DFT results

Q: What does RPBE//r²SCAN+rVV10 give for the reaction H* + H* → H2(g) (recombinative desorption) at neighbouring atoms of two dimers in one row (Si-H and Si-H) on otherwise clean Si(001)-2×1, calculated in a cell of four dimers (lateral cell area of 1.18 nm²) (remark: not checked against measurements; a bare dimer is flat rather than buckled in some state; a state with two lone dangling bonds may have a lower, spin-polarized form; includes a rearrangement after desorption; its electronic state is in doubt)?
A: The ΔE_des of the gaseous product is -0.53 eV.

Task: estimate the r²SCAN+rVV10//rev-vdW-DF2 result for the surface reaction SiH3OCH(CH2N(CH3)2)(CH3)(ads) → SiH2OCH(CH2N(CH3)2)(CH3)(ads) + H(ads) on Cu(111) (remark: not checked against measurements).
Answer: ΔE of reaction with adsorbates at infinite separation -1.14 eV

Q: What does DFT-PBEsol give for adsorbed atomic F on the (0001) surface of Ru [P63/mmc] (unreconstructed, with the A step (close-packed, with a square microfacet), on the vicinal (01-19) surface with terraces 10.5 Å wide on average, between A and B steps in turn, one F per 8.1 Å of step, with F at the step, bonded to 2 Ru of the step's edge) (remark: not checked against measurements)?
A: The energy relative to the most stable terrace site is -0.54 eV.

Q: What does RPBE on rescaled rev-vdW-DF2 geometries give for Sb in place of one Al atom 4.0 Å below the Al-terminated Al3Ti(110) surface (remark: the same calculation in rev-vdW-DF2 missed its lab check on pure metals)?
A: The substitution energy of Sb for Al (Sb referenced to gas-phase SbH3 minus 3/2 H2, Al to solid Al) is -0.39 eV.

Q: What does transition-state theory on HSE06-D3(BJ)//r²SCAN+rVV10 give for the reaction Ru(PhEt)(Et-chd) → Ru(PhEt)* + Et-chd (Ru(PhEt)(Et-chd) = (1-ethyl-1,4-cyclohexadiene)(ethylbenzene)ruthenium) at a full inhibitor layer of acetic acid (bound by AcOH + OH* → C2H3O2* + H2O; 3.4 per nm²), less one molecule per cell, on amorphous SiO2 surface with an OH density of 4.1 nm⁻² (10 Pa gas pressure, 1.45 nm² cell) (remark: not checked against measurements; from a constrained structure, not a true saddle; one patch of a glass that a learned potential made; the constraint may raise the top; the slab has a lower form; the true top may be higher; with estimated vibrations)?
A: The log10 γ (γ = reaction probability per collision) at 250 °C is -24.0.

Task: estimate the DFT-PBEsol result for the asymmetric Σ9 [1-10] tilt boundary in face-centred cubic aluminum with boundary plane (11 11 -1) in one grain and (-1-11) in the other (remark: not checked against measurements).
Answer: ideal work of separation 1.59 J m-2

Q: What does ωB97M-V//ωB97X-D3(BJ) give for the gas-phase dissociation SnCl2(NMe2)⁺ → SnCl2⁺ + NMe2 (remark: not checked against measurements)?
A: The 0 K dissociation energy is 2.98 eV.

Q: What does DFT (r2SCAN) give for Al on Zn's site in InGaZnO4 [P2/m] (Ga and Zn ordered in rows, charge +1)?
A: The Bader atomic charge at a single O site (distance to defect centre: 4.0 Å) is -1.30 e.

Task: estimate the PBE0-D3(BJ)//ωB97X-D3(BJ) result for the gas-phase dissociative electron attachment e⁻ + Ru(C6H6)(chd) → Ru(chd)⁻ + C6H6 (chd: 1,3-cyclohexadiene) (remark: not checked against measurements).
Answer: thermochemical onset at 0 K 2.63 eV

Task: estimate the rev-vdW-DF2 result for the reaction Sc(Me-amd)Cp2(g) + 3 AlH3(N(CH3)3)(g) → Al3Sc(s) + 12/5 CpH(g) + 3 N(CH3)3(g) + 2 HCN(g) + 29/5 H2(g) (Me-amd: N,N'-dimethylacetamidinate) (remark: this method missed its lab check, putting depositions too far uphill).
Answer: electronic contribution to the reaction energy 6.52 eV, ΔG_rxn (200 °C, each gas at 1 bar) 0.03 eV, ΔG_rxn (300 °C, each gas at 1 bar) -1.16 eV and ΔG_rxn (400 °C, each gas at 1 bar) -2.36 eV

Q: What does HSE06 on r²SCAN geometries give for an O atom (bonded to 2 In and 1 Ga at 1.90 to 2.17 Å) in amorphous In-Ga oxide (In:Ga = 2:1) (defect-free, quenched sample 2) (remark: such values missed their lab check; a learned potential made the glass)?
A: The ¹⁷O NMR quadrupolar coupling parameter C_Q is 2.30 MHz.

Task: estimate the transition-state theory on rev-vdW-DF2//r²SCAN+rVV10 result for the reaction [C4H9O3P]H* + HfI4 → [C4H9O3P]HfI3* + HI at a full inhibitor layer of butylphosphonic acid (bound by BuPO3H2 + OH* → PC4H10O3* + H2O; 3.3 per nm²), less one molecule per cell, on amorphous HfO2 surface with an OH density of 6.7 nm⁻² (10 Pa gas pressure, 1.19 nm² cell) (remark: not checked against measurements; one patch of a glass that a learned potential made; with estimated vibrations).
Answer: Arrhenius activation energy referenced to the adsorbed state at 250 °C 0.87 eV, log10 of the first-order rate constant for reaction of the adsorbed species, in s⁻¹, at 250 °C 4.7, log10(k_−1/s⁻¹) for the reverse step at 250 °C 0.3, Arrhenius activation energy for desorption of the gaseous product at 250 °C 0.65 eV, common logarithm of k_des in s⁻¹ for the volatile product at 250 °C 8.4 and log10 γ (γ = reaction probability per collision) at 250 °C -1.3

Task: estimate the RPBE on PBEsol geometries result for Mo-site Sc impurity at the edge dislocation (b = 1/2⟨111⟩) in Mo [#229] (slip vector 1/2⟨111⟩ on (110), line sense along ⟨112⟩, one defect per 7.7 Å of dislocation length) (remark: the same calculation in r2SCAN missed its lab check in other metals).
Answer: binding energy to the dislocation (positive = attractive) 0.84 eV

Q: What does PBEsol on r²SCAN+rVV10 geometries give for a (001)-oriented LaNiO3/P4mm-PbZr0.5Ti0.5O3/LaNiO3 heterostructure with NiO2-terminated electrodes under short-circuit boundary conditions (17 cation planes thick, ending in PbO, ordered alloy, cubic perovskite LaNiO3 strained to fit the film, abrupt single-domain model) (remark: the same calculation in r2SCAN+rVV10 missed its lab check; the electrode is strained by up to 5.1%; sensitive to spin; carriers spilled into the film in r2SCAN+rVV10, so barriers and fields reflect a pinned band edge, not the interface; includes any change in the interface's bonding)?
A: The switching-induced shift of the electron injection barrier (P away from minus toward the electrode) is 1.08 eV.

Task: estimate the scalar-relativistic Hartree-Fock result for the isolated neutral Ti–Ru diatomic system (lowest-energy state found, separate α and β spatial orbitals) (remark: unlike r2SCAN's).
Answer: twice the total spin projection (2S_z) at 0.45 Å 2 and twice the total spin projection (2S_z) at 0.5 Å 2

Task: estimate the ωB97M-V//ωB97X-D3(BJ) result for gaseous NbOCl2⁻ (triplet, anion of: dichlorooxoniobium) (remark: the singlet is spin-contaminated, so the true gap may differ much; a ground state's spin is unsure).
Answer: electronic energy of the singlet state with respect to the triplet state 0.12 eV

Task: estimate the DFT (LDA) result for layered hexagonal (held flat) ZnO with Mg on 50% of the cation sites, with the dopants filling adjacent basal planes in turn (stress-free, Zn24Mg24O48 cell) (remark: not checked against measurements).
Answer: unit-cell parameter a 3.424 Å and lattice constant c 4.235 Å

Task: estimate the HSE06 on r²SCAN+rVV10 geometries result for the polar Pca2₁ phase of Hf0.5Zr0.5O2 with 6.25 cat.% Ti ((111)-oriented film at +2% epitaxial strain, biaxial, one Hf15Zr15Ti2O64 special quasirandom structure, uniform switching through the t-phase).
Answer: computed bandgap (at the transition state) 4.8 eV

Task: estimate the r²SCAN+rVV10 result for the WF6/β-Si3N4(0001) adsorption system with site densities of 6.0 per nm² for OH and 6.0 per nm² for NH (adsorbed as the whole molecule, 0.67 per square nanometre) (remark: not checked against measurements; the surface is metastable, as it has a lower form; a bond of the surface opens).
Answer: E_slab+ads − E_slab − E_ads,free -0.71 eV

Task: estimate the r²SCAN + a Boltzmann size-effect model result for V2AlC MAX phase [#194] ((10-11)-oriented single crystal, current in the (10-11) plane at 90° to [-12-10], completely diffuse boundary scattering at the surfaces) (remark: not checked against measurements; its bulk resistivity comes from a calculation that missed its lab check).
Answer: square-wire resistivity at 295 K and 5 nm linewidth 130 uOhm cm, square-wire resistivity at 295 K and 10 nm linewidth 94.3 uOhm cm and square-wire resistivity at 295 K and 20 nm linewidth 76.1 uOhm cm

Q: What does HSE06 ΔSCF on r²SCAN+rVV10 geometries give for a Cl atom (in ClHSi; bonded to Si) of the adsorbed product of the step O-H* + O-SiHCl2* → (O)2SiHCl* + HCl (earlier: SiHCl3 binds at O-H and loses Cl as HCl) on hydroxylated α-Al2O3(0001) termination with 15.3 μ-OH/nm² (0.73 nm⁻² coverage) (remark: its lab check passed, but had no case like this; the product may have lower forms)?
A: The Cl 2p3/2 binding energy (referenced to the vacuum level of the adsorbate-free surface, calibrated to one measured line) is 203.50 eV.

Q: What does DFT (r2SCAN) give for the four-layer ABC-stacked (cubic) inclusion on (0001) in Hf [#194] (both interfaces combined) (remark: not checked against measurements)?
A: The fault energy per unit area is 665 mJ/m² and the unrelaxed fault energy is 693 mJ/m².

Task: estimate the PBE0-D3(BJ) on r²SCAN+rVV10 geometries result for one CH4 molecule in organosilicate glass (SiCOH) with CH2 as a quarter of its bridges (modelled as Si32C16O48H32) (at one cell's bottleneck, in a ring of 10 Si, 3 C and 7 O atoms, centred 1.65 Å from the nearest atom of the undisturbed glass, closest contact H to H 1.86 Å) (remark: not checked against measurements; the glass is a bond-switching model).
Answer: ETS − E_gas for permeation (TS: highest point of the easiest path through the glass, gas: free-gas reference state) 1.22 eV and overall diffusion barrier along the optimal minimum-energy path (MEP) through the glass, referenced to the lowest-energy site 1.58 eV

Q: What does ωB97M-V//PBE0-D3(BJ) give for the gas-phase reaction Al(Me-amd)(CH3)2 → Al(CH3)3 + CH3NCNCH3 (Me-amd: N,N'-dimethylacetamidinate) (remark: not checked against measurements)?
A: The enthalpy change for the reaction at 298 K is 268.8 kJ mol⁻¹.

Task: estimate the ωB97M-V without VV10//ωB97X-D3(BJ) result for gaseous SiClBrI (name: bromochloroiodosilyl radical) (remark: not checked against measurements).
Answer: mean static electronic polarizability ⟨α⟩ 14.9 Å³

Task: estimate the r²SCAN+rVV10 on rescaled r²SCAN geometries result for O trapped at a vacancy of Mo in Mo3Si [Pm-3n] (O next to 1 Si and 2 Mo, including the vacancy's formation, O taken from H2O with release of H2, removed Mo referred to the pure element) (remark: not checked against measurements).
Answer: dissolution energy neglecting zero-point vibrations 3.17 eV and solution energy including r2SCAN zero-point energy 2.94 eV

Task: estimate the binary-encounter-Bethe (BEB) theory on Hartree-Fock orbitals with an ωB97M-V threshold result for gaseous TaOBr2 (name: dibromooxotantalum) (remark: not checked against measurements; Hartree-Fock's electronic state may differ from DFT's).
Answer: electron-impact TICS at 70 eV 12.5 Å², electron-impact TICS at 100 eV 12.1 Å², electron-impact TICS at 200 eV 9.49 Å², electron-impact TICS at 500 eV 5.54 Å² and electron-impact TICS at 1000 eV 3.35 Å²

Q: What does ωB97M-V/SMD//B3LYP-D4 with no outer waters give for the aqueous conversion of [WO2(HPO4)(OH)(H2O)2]⁻ (distorted octahedral, singlet, ligand bound by 1 phosphoryl O, protonated at phosphoryl O) to [WO2(HPO4)(OH)(H2O)]⁻ (octahedral, singlet, ligand bound by 2 phosphoryl O, protonated at phosphoryl O) (balanced by liquid water; ligand, in any protonation state: phosphate) (remark: not checked against measurements)?
A: The standard ΔG at 25 °C is -8.5 kJ mol⁻¹.

Q: What does scalar-relativistic Hartree-Fock give for the isolated neutral Ti–W diatomic system (lowest electronic state found, head-on collision, vs. center-of-mass energy) (remark: not checked against measurements; lacks spin-orbit coupling, which matters here)?
A: The r_min at 10 eV is 1.590 Å, the r_min at 30 eV is 1.325 Å and the r_min at 100 eV is 1.062 Å.

Q: What does HSE06-D3(BJ)//r²SCAN+rVV10 give for the reaction C5H7O2* + H* → Hacac at a full inhibitor layer of acetylacetone (enol) (bound by Hacac + OH* → C5H7O2* + H2O; 3.0 per nm²) on hydroxylated m-ZrO2(-111) with 4.5 bridging OH/nm² (slab cell with a surface area of 1.33 nm²) (remark: r2SCAN+rVV10 missed its lab check on layers' densities and losses; a higher saddle may lie on the way; from a constrained structure, not a true saddle)?
A: The activation barrier is 2.74 eV.

Q: What does HSE06-D3(BJ)//r²SCAN+rVV10 give for the etch step (*Ge)2(*GeH)Si(OH) + H2O(g) + H2O(g) → (*Ge)(*GeH)Si(OH)2 + *GeH + H2O(g) (H2O breaking the Si-Ge back bond, with a second H2O as the proton's relay) on dimerized Si0.5Ge0.5(100)-(2×1) with all dimer atoms singly capped by hydrogen (at the Si atom initially bonded to one O (1.66 Å) and three Ge (2.39, 2.39, 2.46 Å), 2.39 Å bond cleaved, 1.22 nm² surface cell) (remark: r2SCAN+rVV10 missed its lab check on barriers; one random arrangement of the alloy)?
A: The activation energy Ea with respect to the adsorbed reactant state is 1.57 eV, the transition-state energy relative to the separated reactants is 0.66 eV and the reverse activation energy relative to the adsorbed products is 1.24 eV.

Task: estimate the r²SCAN on HSE06 geometries result for the B–vacancy pair in C [#227] (charge -1, spin 1, about C3v symmetry, nucleus: C with 4 C at 1.51 to 1.56 Å, 1.51 Å from the atom with the most spin, mean of 3 alike).
Answer: atomic spin population (Voronoi partitioning) -0.008 electrons